Formula  Space group  Case  Functional  Remark  Result
wurtzite AlN  P63mc  vacancy on Al's site, charge -3  PBEsol  a lower structure may have been missed; this charge state may not be the stable one  nitrogen–vacancy separation for the 3 closest nitrogen atoms 2.06 Å; separation between the vacancy and its 4th closest N atom 2.23 Å
amorphous In-Ga-Zn-O (In:Ga:Zn = 5:1:3)  -  Zn atom (bonded to 4 O; 2.94 Å from the defect) at an O vacancy holding one H (charge +1; as H on metal; the missing O was bonded to 1 Ga and 2 Zn; nearest metals Ga at 1.8 Å, Zn at 2.0 Å, Zn at 2.3 Å, Zn at 2.9 Å and Zn at 3.2 Å)  r2SCAN  such values missed their lab check; a learned potential made the glass  nuclear quadrupole coupling constant C_Q of ⁶⁷Zn 24.8 MHz; asymmetry parameter η of the electric field gradient tensor 0.52
β-Si3N4  P63/m  C on N's site next to interstitial O, charge +1, Cs symmetry, atom: the defect's O, with 1 C and 1 Si as neighbours  r2SCAN  -  highest single-atom vibrational wavenumber with all other atoms frozen 1276 cm-1; Einstein wavenumber along the intermediate principal axis (all other atoms fixed) 439 cm-1; ν̃_E (softest axis, all other atoms fixed) 309 cm-1
amorphous Ga-Zn-O with Ga:Zn = 1:5  -  Zn atom (bonded to 4 O; 3.93 Å from the defect) at an O vacancy holding two H (charge +2; as one H on metal and a hydroxyl; the missing O was bonded to 4 Zn; nearest metals Zn at 2.1 Å, Zn at 2.2 Å, Zn at 2.3 Å, Zn at 2.8 Å and Zn at 3.7 Å)  r2SCAN  not checked against measurements; a learned potential made the glass; without the cell's charged background, about 0.2 eV higher per unit of positive charge; with the core hole its sign may differ  Zn 1s XPS binding energy shift (initial-state approximation) referenced to the mean of all Zn sites in the defect-free film 0.29 eV; initial-state ΔBE(Zn 1s) vs. the same atom without the defect 0.05 eV
IGZO  P2/m, No. 10  point defect Zn_In, Ga and Zn ordered in rows, charge +1, spin 1, on the In site with 6 O at a mean 2.19 Å, about Cs symmetry, nucleus: Zn with 4 O at 1.95 to 2.06 Å, 2.06 Å from the atom with the most spin, mean of 2 alike  HSE06  -  quadrupole coupling constant of ⁶⁷Zn 19.3 MHz; ηQ 0.18; atomic spin population (Voronoi partitioning) 0.027 electrons; s contribution to the site's PAW-sphere spin magnetisation -0.009 electrons; integrated d spin density inside the atomic PAW sphere 0.038 electrons
gaseous Me2NNH2  -  name: 1,1-dimethylhydrazine  binary-encounter-Bethe (BEB) theory on Hartree-Fock orbitals with an ωB97M-V threshold  not checked against measurements  electron-impact total ionization cross section (TICS) at 10 eV 0.171 Å²; electron-impact total ionization cross section (TICS) at 12 eV 0.531 Å²; electron-impact total ionization cross section (TICS) at 15 eV 1.26 Å²; electron-impact total ionization cross section (TICS) at 20 eV 3.24 Å²; electron-impact total ionization cross section (TICS) at 30 eV 6.53 Å²; electron-impact total ionization cross section (TICS) at 50 eV 9.48 Å²
Cl at the coincidence interface of Cu(111) with N-terminated TiN(111)  -  one solute atom per 0.66 nm², matched at 4:3 surface cells, rotated by 30°, TiN strained by -2.4% and -2.4%  r2SCAN  this method missed its lab check; an idealized interface, with no sites tried inside the TiN  change in ideal work of separation per segregant atom, Rice-Wang thermodynamic model, segregant on the TiN fracture surface (negative if embrittling) -3.41 eV; solute-induced change in the work of separation per unit area, with the solute left on the TiN fracture surface -0.82 J/m^2
monoclinic HfO2  P21/c  interstitial Cu, net spin 0 μB at charge +3 and 1 μB at charge +2  HSE06 + one-dimensional multiphonon theory  the host also self-traps holes; the repulsion is overstated; such values missed their lab check badly, and real capture can be far faster  hole capture cross-section σp at 300 K via direct multiphonon emission, defect charge q = +2 before capture 2.2e-20 cm²; hole capture cross-section σp at 150 K via direct multiphonon emission, defect charge q = +2 before capture 4.9e-22 cm²; hole capture cross-section σp at 450 K via direct multiphonon emission, defect charge q = +2 before capture 1.4e-19 cm²; hole capture coefficient Cp at 300 K by direct multiphonon capture, initial charge state +2 1.5e-13 cm³/s; local Arrhenius activation energy of the cross-section for capturing a hole at charge +2, near 300 K 0.13 eV
non-polar orthorhombic (Pbcn) Hf0.5Zr0.5O2 with Ti on 6.25% of the cation sites  -  stress-free, one quasi-random Hf15Zr15Ti2O64 cell  HSE06 on r²SCAN+rVV10 geometries  not checked against measurements  computed bandgap (counting any defect levels) 5.28 eV
the reaction Ni(dmap)2* → Ni(dmap)* + dmap* on Ni-terminated δ-Ni2Si(100) (axes b < a < c)  -  dmap: 1-dimethylamino-2-propoxide  rev-vdW-DF2  DFT didn't follow the whole path  stretched Ni-O bond length in the TS geometry (bond breaking) 3.12 Å; ν_imag of the transition state (magnitude, slab frozen) 34 cm-1; net adsorbate charge at the transition state from Bader analysis -0.69 e; ΔZPE‡ (forward) -0.07 eV
zinc-blende AlAs  F-43m  interstitial Si  r2SCAN  -  shortest Si–Al separation, defect charge +2 2.60 Å; shortest Si–Al separation, defect charge +1 2.49 Å; shortest Si–Al separation, defect charge 0 2.30 Å; shortest Si–Al separation, defect charge -1 2.29 Å
Si(100)-(2×1), with one Cl on each dimer atom  -  etch step H(g) → H (on its neighbour Si), with the surface's Si-Si parted (the first reaction of H• near the Si-Si back bond of (*Si)2(*SiCl)SiCl), 1.18 nm² cell  HSE06-D3(BJ)//r²SCAN+rVV10 with a ωB97M-V cluster correction  not checked against measurements  energy of adsorption before the reaction step (negative if bound) -0.02 eV; energy of the product relative to the separated reactants -0.91 eV
S–V pair (neutral atoms, isolated)  -  lowest-lying state found, measured from the free-atom dissociation limit  scalar-relativistic ωB97M-V  not checked against measurements  interaction potential at an internuclear distance of 0.2 Å 7156.0 eV; interaction potential at an internuclear distance of 0.25 Å 4595.6 eV; interaction potential at an internuclear distance of 0.3 Å 3044.3 eV; interaction potential at an internuclear distance of 0.35 Å 2070.1 eV; interaction potential at an internuclear distance of 0.4 Å 1460.0 eV; interaction potential at an internuclear distance of 0.45 Å 1064.0 eV
gas-phase dissociative electron attachment e⁻ + HfCp2Br → HfCp2⁻ + Br  -  -  r²SCAN-D4//ωB97X-D3(BJ)  not checked against measurements  minimum energy thermochemically required for the reaction at 0 K 4.42 eV
Ge-doped t-ZrO2 (P42/nmc, 12.5% cation substitution, dopants clustered on adjacent sites)  -  no external stress, supercell composition Zr28Ge4O64  PBEsol  the same calculation in r2SCAN+rVV10 missed its lab check  energy relative to the polar orthorhombic Pca2_1 phase -2.3 meV per formula unit
bare Ru(0001)  -  C atom (in CH2; bonded to 2 H, and to 3 Ru of the surface) of the adsorbed product of the step Me* → CH2* + H* (earlier: Me is adsorbed alone), coverage 0.99 per nm²  PBEsol ΔSCF on r²SCAN+rVV10 geometries  the product may have lower forms  carbon 1s electron binding energy below the Fermi level after calibration against a single experimental peak 283.73 eV
α-cristobalite SiO2(101) with 4.9 single silanols per nm²  -  C atom (in C7H9O2Si; bonded to 2 C and Si) of the adsorbed product of the step O-SiPh(OMe)2* + H2O → O-SiPh(OH)(OMe)* + MeOH (earlier: SiPh(OMe)3 binds at O-H and loses OMe as MeOH), coverage 0.61 per nm²  HSE06 ΔSCF on r²SCAN+rVV10 geometries  not checked against measurements; the product may have lower forms  core-level C 1s binding-energy shift (relative to C bonded to 2 C and Si in gaseous SiPh(OMe)3) 0.12 eV
Ge–Si bond oxidation in GeH(GeH3)2-SiH3 (SiGe model cluster) by aqueous HO2⁻  -  with 3 more explicit water molecules and 1 mol dm⁻³ etchant, oxidation in more than one step, not the most favourable route found  LC-ωPBE-D3(BJ)/SMD//B3LYP-D4  this method missed its lab check; ωB97M-V's barriers for Ge and SiGe are far above those from measured etch rates  maximum Gibbs energy rise from the reactants or any minimum to a later transition state at 25 °C 76.1 kJ/mol
rhombohedral LAO  R-3c, No. 167  point defect V_La, ground-state structure at each charge state q  HSEsol  rough, as the host's stress is far from linear; not checked against measurements  ∂(ε(-2/-3) − E_VBM)/∂P 1 meV/GPa; d[EC − ε(-2/-3)]/dP -12 meV/GPa
single Al atom on S-deficient freestanding monolayer 1T-HfS2, one S atom removed from the top surface  -  -  RPBE on r²SCAN+rVV10 geometries  the same calculation in r2SCAN+rVV10 missed its lab check  binding energy at the most stable site, relative to the free atom (positive = bound) 2.12 eV; penetration transition-state energy vs. free atom 0.12 eV; energy at the global minimum site vs. adatom on the pristine sheet -0.07 eV; ETS for penetration vs. adatom on the pristine sheet 2.17 eV
inward diffusion of H at the Si-terminated MnP-type RhSi(011) surface  -  axes b < a < c, 1.3 H atoms/nm², from its most stable site on the surface to that up to 2.15 Å deep  r²SCAN+rVV10 on rescaled rev-vdW-DF2 geometries  not checked against measurements  overall classical barrier height (ZPE excluded) 1.18 eV
4H-silicon carbide  P6_3mc, No. 186  point defect Ca_Si, 2a site, CN = 4 (C), d_avg = 1.88 Å  HSE06  the host's gap may be too narrow  (0/+) CTL above the VBM 0.57 eV; (0/+) CTL below the CBM 2.57 eV; (-/0) CTL above the VBM 1.00 eV; (-/0) CTL below the CBM 2.14 eV; (2-/-) CTL above the VBM 1.56 eV; (2-/-) CTL below the CBM 1.58 eV
Ta3Ga2  P4/mbm, No. 127  after r2SCAN structural relaxation  r²SCAN+SOC + Boltzmann transport with a constant mean free path  the same calculation in r2SCAN missed its lab check; so anisotropic that a polycrystal's value can lie far from the mean  apparent carrier concentration from the magnitude of the mean Hall coefficient at 295 K 2.46 ×10²² cm⁻³; Hall mobility per nm of mean free path at 295 K 1.29 cm2/V·s
molybdenum  Im-3m, No. 229  freestanding [111]-oriented nanowire, 0.94 nm in diameter,, periodic cell of 12 atoms, current parallel to the wire, at 300 K  RPBE on rescaled r²SCAN geometries  not checked against measurements; functionals differ widely on its moments; the k-mesh may miscount a channel  ballistic conductance at -0.2 eV relative to the Fermi level 10.7 G₀; ballistic conductance at -0.1 eV relative to the Fermi level 11.3 G₀; ballistic conductance at +0.1 eV relative to the Fermi level 11.9 G₀; ballistic conductance at +0.2 eV relative to the Fermi level 14.9 G₀